delafossite CuAlO2 in R-3m, Sb substituting for Cu, 1 in 13 / DFT-HSE06 / calculated widest gap near the Fermi level: 1.198 eV / calculated gap between filled and empty levels: 1.161 eV / net spin moment of the cell: 2 μB / largest spin moment on one atom: 0.219 μB
NiCuAl in Cmcm, No. 63 / DFT (LDA) / density of states within about 0.2 eV of the Fermi level: 0.304 states/eV per atom
L12 TiIr3 / OFR2 / density of states within about 0.4 eV of the Fermi level: 0.741 states/eV per atom
LaPdZnGe2 in I-4m2, No. 119 / DFT-HSE06 (remark: doubtful: it includes the strain energy of another functional's geometry) / formation energy: -0.84 eV/atom
Ta2Pd4Au3 in C2/m, (100) surface, 8.4 Å film / HSEsol / calculated band gap: 0.00 eV
CaPt2Ga2 in I4/mmm, No. 139 / PET-OMat-S (machine-learned potential) / shear modulus (Hill average): 18.14 GPa / Young's modulus (Hill average): 51.11 GPa / elastic constant C11: 101.4 GPa / elastic constant C12: 77.79 GPa / elastic constant C13: 94.03 GPa / elastic constant C33: 140.0 GPa
RuSn2 in I4/mcm, In substituting for Sn, 1 in 16 / optB88-vdW (remark: doubtful: it includes the strain energy of another functional's geometry) / substitution energy: -0.11 eV
HfNb2C3(10-10) slab in P-3m1, No. 164, thickness t = 5.5 Å / r²SCAN+SOC / density of states within about 0.2 eV of the Fermi level: 0.585 states/eV per atom
Zr3TiSe8 in P-3m1, No. 164 / HSE12 / calculated band gap: 0.91 eV
TaMoS2Te2 in Pm, No. 6, isolated sheet, 2L / rVV10 / cleavage energy: 0.49 J/m2
VCoPt14 in P4/mmm, No. 123, neutral B interstitial (B_i), 32-atom cell, chemical potentials of the pure elements / DFT-PBEsol / formation energy: -0.08 eV
MnCo2Sn in Fm-3m, Cr substituting for Sn, 1 in 8 / BEEF-vdW (remark: doubtful: it includes the strain energy of another functional's geometry) / substitution energy: 0.83 eV
H4CdCN2OCl2 in P-1 / r²SCAN+D3(BJ) / calculated widest gap near the Fermi level: 4.321 eV / calculated gap between filled and empty levels: 4.321 eV
SnHgS2(010) slab in P-1, No. 2, thickness t = 10.4 Å / DFT-r2SCAN / work function: 5.25 eV
PtNi5Al6 in Cmmm, (010) surface, 12.3 Å film / DFT-r2SCAN / surface energy: 1.75 J/m2
CaCu6Sb4 in P3, No. 143, neutral vacant Cu site (Va_Cu) (10-fold site), periodic cell with 33 atoms / DFT-r2SCAN / density of states within about 0.4 eV of the Fermi level: 0.360 states/eV per atom